Calculated properties

single Cu adatom on the Mo(110) surface whose outermost layer is one-quarter Au / transition-state theory on PBEsol (remark: not checked against measurements; the added element's arrangement is assumed; the prefactor is assumed, and may be tenfold off) / rate per path of exchange with a surface atom (25 °C): 480 s⁻¹ / rate per path of exchange with a surface atom (100 °C): 65000 s⁻¹ / rate per path of exchange with a surface atom (250 °C): 1.9e+07 s⁻¹ / rate per path of exchange with a surface atom (400 °C): 4.7e+08 s⁻¹
gas-phase oxidative addition TaHCp2 + H2O → TaH2Cp2(OH) / transition-state theory with Eckart tunneling on r2SCAN-D4//ωB97X-D3(BJ) (remark: the same calculation in ωB97M-V missed its lab check on rates; needs a change of spin, so may be far slower; may be far slower at low pressure; a path in another spin may be far faster; strong spin-orbit coupling is left out) / log10 of the rate constant in cm³ molecule⁻¹ s⁻¹ (100 °C, singlet path, high-pressure limit): -13.7 / log10 of the rate constant in cm³ molecule⁻¹ s⁻¹ (200 °C, singlet path, high-pressure limit): -13.8 / log10 of the rate constant in cm³ molecule⁻¹ s⁻¹ (300 °C, singlet path, high-pressure limit): -13.8 / log10 of the rate constant in cm³ molecule⁻¹ s⁻¹ (400 °C, singlet path, high-pressure limit): -13.7
the aqueous oxidation of the Ge-Sn bond of GeF3-SnH3 (a cluster model of GeSn) by HO2⁻, 3 further explicit waters, etchant at 1 mol/L, multistep oxidation / ωB97M-V/SMD//B3LYP-D4 (remark: this method missed its lab check) / Gibbs energy of the reactant complex relative to the separated reactants (25 °C): 54.4 kJ/mol / Gibbs energy of the first intermediate relative to the separated reactants (adduct, 25 °C): 22.8 kJ/mol / Gibbs energy of the second intermediate relative to the separated reactants (adduct, 25 °C): -20.0 kJ/mol / Gibbs energy of the third transition state relative to the separated reactants (Ge-O breaks, 25 °C): -19.0 kJ/mol / Gibbs energy of the third intermediate relative to the separated reactants (adduct, 25 °C): -35.1 kJ/mol / Gibbs energy of the fourth transition state relative to the separated reactants (Sn-O forms, Ge-Sn breaks and Ge-O breaks, 25 °C): 17.8 kJ/mol
interstitial Sr in a-SiN:H with 20 at.% H, net charge 0, mean of the cells / r2SCAN meta-GGA (remark: not checked against measurements; the glass is a bond-switching model; a lower path may be missing; the guest binds to a flaw of the glass in some cells) / barrier to migrate 10 Å from its lowest site: 3.28 eV
Sn-substituted R3m InGaZnO4 (Zn-site fraction 4%, dopant density 4.9×10²⁰ cm⁻³), Ga and Zn ordered into separate layers, periodic impurities in the neutral charge state, lattice vectors from r2SCAN before doping, SOC off / LAK on r2SCAN geometries (remark: the same calculation in HSE06 missed its lab check) / optical effective mass along c (undoped host with as many electrons in rigid bands): 0.426 m_e / optical effective mass perpendicular to c (undoped host with as many electrons in rigid bands): 0.412 m_e
Ru(0001), with a quarter layer of O in hcp hollows (2×2), gain peak (mostly the umbrella of CH3 bonded to Ru) in the infrared difference spectrum (after less before, reacting groups only, field normal to the surface, 20 cm-1 line width) of the step InMe3 → InMe2* + Me*, lateral cell size 1.0 nm² / r2SCAN+rVV10 (remark: not checked against measurements; the product may have lower forms) / infrared intensity gained (per cell, as that of one line of the same height): 1.7 km/mol
aminated monoclinic HfO2(001), with 3.8 bridging NH2 and 3.8 bridging OH per nm², reaction N-H* + AlMe3 → N-AlMe2* + CH4 (first ligand exchange), periodic cell with a 1.06 nm² cross section / r2SCAN+rVV10 / zero-point correction to the activation barrier (from the adsorbed state): -0.11 eV / zero-point correction to the transition-state energy (relative to the separated reactants): -0.04 eV / zero-point correction to the adsorption energy before reaction: 0.07 eV / zero-point correction to the reaction energy (from the separated reactants to the separated products): 0.01 eV
one adsorbed Nb atom on the bare (110) surface of RuAl / rev-vdW-DF2 (remark: the same calculation in r2SCAN+rVV10 missed its lab check on barriers) / hopping diffusion barrier in the easiest direction: 1.482 eV
aqueous Ge–Ge bond scission in the Ge model cluster GeH2(GeH3)–GeH3 by HF, 4 extra explicit H2O, [etchant] = 1 M, direct route, no adduct / r2SCAN-D4/SMD//B3LYP-D4 (remark: this method missed its lab check; a structure keeps a stray imaginary mode; ωB97M-V's barriers for Ge and SiGe are far above those from measured etch rates) / Gibbs energy barrier at 25 °C (largest rise from the reactants or any minimum reached first): 147.5 kJ/mol / log10 of the Eyring rate per bond in s⁻¹ (25 °C, 1 mol/L of etchant): -13.0
Fe-doped Σ11 (113)[1-10] symmetric tilt grain boundary in fcc Cu, A = 0.85 nm² per solute / DFT (PBEsol) (remark: only its sign in r2SCAN was checked against measurements) / Rice-Wang change in the work of separation per solute atom (negative if embrittling) (solute at its most stable site on either fracture surface): -0.10 eV
the reaction CH3CCH2* → CH2CCH2* + H* on Mo/Si-terminated tetragonal MoSi2(110) / harmonic transition-state theory on rev-vdW-DF2 (remark: this method missed its lab check on barriers) / log10 of the forward rate constant in s⁻¹ (200 °C): 11.2 / log10 of the forward rate constant in s⁻¹ (300 °C): 11.6 / log10 of the forward rate constant in s⁻¹ (400 °C): 11.8 / log10 of the backward rate constant in s⁻¹ (300 °C, per site at unit coverages): 10.3
thermal ALD of Ni2Al3 on Al-terminated Ni2Al3(10-11) from Ni(dmap)2, then AlH(CH3)2, doses: 10 Pa for 2 s then 100 Pa for 10 s, with 5 s purges, dmap: 1-dimethylamino-2-propoxide / a mean-field microkinetic model on rev-vdW-DF2 (worse than guessing on published processes) (remark: this model missed its lab check; growth from the precursor alone may be false; the precursor already loosens a ligand as it lands; the model has no sink for the precursor's carbon, so any that stays limits growth; saturation is unsure, as dense layers rebuild the surface; by-products leave only because the model's crowding weakens their binding; the cycles deposit an excess of the co-reactant's metal, off the film's composition, with solid C favoured; the amount may depend on the film's assumed reach; the co-reactant alone keeps depositing its own metal; not yet steady) / net Al growth per cycle (300 °C): 660000 atoms/nm² / net Ni growth per cycle (300 °C): 14 atoms/nm²
dimerized Si(100) (2×1) with a monolayer of F, one on each dimer atom, C atom (bonded to 3 H and N; one of 10 alike) of intact adsorbed Ta(NMe2)5, areal coverage of 0.85 per square nanometer / PBEsol ΔSCF on r2SCAN+rVV10 geometries (remark: its lab check passed, but had no case like this; at best metastable, as a reacted form is lower) / core-level C 1s binding energy (from the vacuum level of the adsorbate-free surface, calibrated to one measured line): 290.91 eV
AlN, interstitial H atom neighboring a Hf dopant on an Al site, lowest formation energy configuration for each q / HSE06 hybrid DFT (remark: not checked against measurements) / relaxation volume (charge 0): 10.9 Å³ / slope of the formation energy with tensile biaxial strain in the (001) plane (charge 0): -225 meV/% / slope of the formation energy with tensile strain under uniaxial stress along [100] (charge 0, minimum over orientations): -90 meV/% / slope of the formation energy with tensile strain under uniaxial stress along [100] (charge 0, maximum over orientations): -59 meV/%
pristine In0.5Ga0.5As (110) facet, O atom (bonded to Ru, and to As and In of the surface) of intact adsorbed RuO4, areal coverage of 0.69 per square nanometer / PBEsol ΔSCF on r2SCAN+rVV10 geometries (remark: not checked against measurements; the alloy is an ordered stand-in; a bond of the surface opens; less sure, as electrons probably drifted into a level that the hole pulls down) / core-level O 1s binding-energy shift (relative to O bonded to Ru in gaseous RuO4): -3.39 eV
a-InGaZnO (In:Ga:Zn = 1:4:1), Ga atom (bonded to 4 O; to 5 O without the defect; 2.95 Å from the defect) at an O vacancy (charge 0; the missing O was bonded to 2 Ga; nearest metals Ga at 1.7 Å, Ga at 1.7 Å, Zn at 2.7 Å, Ga at 2.9 Å and Zn at 3.1 Å) / r2SCAN meta-GGA (remark: such values missed their lab check; a learned potential made the glass) / quadrupole coupling C_Q of ⁷¹Ga: -29.4 MHz / field-gradient asymmetry η: 0.88
C_i near the a-Al2O3/a-InGaZn4O7 interface, 5.7 Å into the amorphous InGaZn4O7 from interface 2, bonded to 3 O at charge +4, bonded to 1 In + 2 O at charge +2 / HISS (remark: one site in one model; the glass itself may hold the carrier; includes a wider rearrangement of the stack; not converged with the cell's size; an unsure charge correction; its depth differs with its charge; the same calculation in HSE06 missed its lab check) / transition level above valence band of amorphous InGaZn4O7 (+4/+2): 3.07 eV
InGaZnO4 (amorphous, surface OH: 6.9 nm⁻²), band of the W-F stretch of F bonded to W (mixed with the bend of OH bonded to two Zn; the lower in wavenumber of 2 such; 2 modes per cell) at the reacting site after the step O-H* + WF6 → O-WF5* + HF, lateral cell size 1.2 nm² / rev-vdW-DF2 (remark: not checked against measurements; one small patch, and a learned potential made the glass; the product may have lower forms) / infrared intensity (per cell, field normal to the surface): 35 km/mol
Ir (Fm-3m, no. 225), Al_Ir–F_Ir pair (with F off-center), separated by 1.81 Å, their lattice sites by 2.72 Å, no host atom adjacent to both, 2 Ir around F, 108-site supercell / r2SCAN meta-GGA (remark: this method missed its lab check on indium's pairs in Cu and Ag; may include binding to the vacancy beside F) / binding energy (positive if they attract): 1.007 eV
hydroxylated (0001) slab of hexagonal La2O3 bearing 10.0 OH per square nanometer of surface, reaction O-TaCl4* + H2O → O-TaCl3(OH)* + HCl (co-reactant's ligand exchange; following O-H* + TaCl5 → O-TaCl4* + HCl; the grafted Ta is bonded to two O of the surface; one surface proton has also moved), 1.20 nm² slab cell / r2SCAN+rVV10 (remark: not checked against measurements; that state lies past the path's highest saddle) / adsorption energy before reaction (negative if bound): -0.89 eV
SiH3SiHSiH3 coadsorbed with a pre-existing acetylacetonate adlayer (1.9 acac per nm²) on a Ni/Si-terminated NiSi(111) slab, 1.54 nm² cell, acac: acetylacetonate / r2SCAN+rVV10//rev-vdW-DF2 (remark: the same calculation in rev-vdW-DF2 missed its lab check on clean surfaces; the clean surface's cell may differ in width) / change in adsorption energy from the clean surface (positive if weaker): 0.16 eV
Pmc2₁ MgZnO2 with an Si-for-Mg substitution level of 3.12% (6.6×10²⁰ cm⁻³), periodically doped ordered alloy, neutral impurities, r2SCAN cell parameters from before doping, excluding SOC / TASK on r2SCAN geometries (remark: not checked against measurements) / dopant scattering potential for electrons (rms matrix element times cell volume, between states 0.56 Å⁻¹ apart and 0.78 eV from the band edge): 130 eV Å³
half-cell reaction [TiF2(OH)3(H2O)]⁻(aq) + H⁺(aq) + e⁻ ⇌ [TiF2(OH)2(H2O)2]⁻(aq) / ωB97M-V/C-PCM//B3LYP-D4 with no outer waters (remark: the same calculation in ωB97M-V/SMD missed its lab check) / standard reduction potential vs SHE: -0.46 V
N2H4* → NH2NH* + H* on Rh(111) at a MeCp precoverage of 1.9 nm⁻², simulation cell of 1.57 nm² in the surface plane / harmonic transition-state theory on r2SCAN+rVV10//rev-vdW-DF2 (remark: the same calculation in rev-vdW-DF2 missed its lab check on clean surfaces' barriers; the slab's lower magnetic state isn't used) / log10 of the forward rate constant in s⁻¹ (200 °C): 6.2 / log10 of the forward rate constant in s⁻¹ (300 °C): 7.2 / log10 of the forward rate constant in s⁻¹ (400 °C): 7.9 / log10 of the backward rate constant in s⁻¹ (300 °C, per site at unit coverages): 2.7